r2SCAN gives Na4Li2(O2)(SO4)2 (I4/mmm) a bulk modulus of 53 GPa.

r2SCAN predicts that the Zr₁₀Lu₉N₂₀(0001) surface (No. 166) has a work function of 7.2 eV.

r2SCAN predicts that a neutral N vacancy (VN) in W₁₅Li₁₃N₂₈ (No. 147) has a change of the net moment by a vacancy of 0.00 μB.

HSE06 gives Cd2ZnBeSe4 (Pmn21) a calculated least direct gap of 2.19 eV and a calculated band gap with spin-orbit coupling of 2.11 eV.

r2SCAN predicts that Al₂SrGe₂ (No. 139) has a formation energy of -0.4 eV per atom.

r2SCAN gives the Na₂Sr₄O₁₀(203̄) surface (No. 12) a surface energy of 0.3 J/m².

r²SCAN+U gives InFe₁₅GdSi₁₅O₄₈ (No. 1) a bulk modulus of 90 GPa.

r2SCAN gives Ni₂Re (No. 71) a shear modulus of 127 GPa and a Young's modulus of 333 GPa.

r2SCAN predicts that Ti₁₆N₁₇ (No. 187) has a calculated band gap of 0.0 eV.

r2SCAN gives CsGa4O(OH)3F8 (Cm) a bulk modulus of 73 GPa.

RPBE gives the Zr₂CaC₂O(001) surface (No. 129) (slab: large) an adsorption energy of H by RPBE of 0.49 eV.

r2SCAN predicts that the hexagonal PdTe(101̄1) surface has a surface energy of 0.4 J/m².